r²SCAN with HSE06 band edges run on Si(110)–ZrRh3 interface (remark: this method failed its lab check) finished: electron Schottky barrier = 0.58 eV, hole Schottky barrier = 0.54 eV
r²SCAN with HSE06 band edges run on CdS(0001)–LaRh3 interface (remark: this method failed its lab check) finished: electron Schottky barrier = -0.42 eV, hole Schottky barrier = 2.59 eV
r²SCAN+rVV10 with HSE06 band edges run on SrHg(100)/Cu2MgSiSe4(010) contact (remark: this method failed a lab check: a barrier's change between two metals on one substrate) finished: electron Schottky barrier = 0.68 eV, hole Schottky barrier = 1.44 eV
r²SCAN+rVV10 with HSE06 band edges run on monolayer WS2 on Ru(11-20) (remark: this method failed a lab check: a barrier's change between two contacts, against spectra) finished: electron Schottky barrier = 0.895 eV, hole Schottky barrier = 1.172 eV
r²SCAN with hybrid band edges run on Ta0.9Sc0.1O2.4/ML WS2 interface (remark: a learned potential made the glass; this method failed its lab check) finished: electron barrier from WS2 into Ta0.9Sc0.1O2.4 = 0.782 eV, hole barrier from WS2 into Ta0.9Sc0.1O2.4 = 2.702 eV
r²SCAN+rVV10 with HSE06 band edges run on NiSi(111)/Xe(100) contact (remark: this method failed a lab check: a barrier's change between two metals on one substrate) finished: electron Schottky barrier = 3.20 eV, hole Schottky barrier = 3.77 eV
r²SCAN+rVV10 with HSE06 band edges run on Pm-3m YMg(110) on P4mm PbTiO3(100) (remark: this method failed a lab check: a barrier's change between two metals on one substrate) finished: electron Schottky barrier = 0.16 eV, hole Schottky barrier = 2.69 eV
r²SCAN with HSE06 band edges run on NbGa3 on 3C-SiC(110) (remark: this method failed its lab check) finished: electron Schottky barrier = 0.78 eV, hole Schottky barrier = 1.45 eV
r²SCAN+rVV10 with HSE06 band edges run on ErMg(100)/SrMoO4(001) contact (remark: this method failed a lab check: a barrier's change between two metals on one substrate; 4f levels left out) finished: electron Schottky barrier = 0.57 eV, hole Schottky barrier = 4.61 eV
r²SCAN+rVV10 with HSE06 band edges run on YPd3(100)/SrH2(011) contact (remark: this method failed a lab check: a barrier's change between two metals on one substrate) finished: electron Schottky barrier = 1.22 eV, hole Schottky barrier = 2.99 eV
r²SCAN+rVV10 with HSE06 band edges run on Cu(100)–ML ZrS2 interface (remark: this method failed a lab check: a barrier's change between two contacts, against spectra) finished: electron Schottky barrier = 0.355 eV, hole Schottky barrier = 1.631 eV
r²SCAN with HSE06 band edges run on AlGaSb2(001)–Ti3Ir interface (remark: this method failed its lab check) finished: electron Schottky barrier = 0.53 eV, hole Schottky barrier = 0.32 eV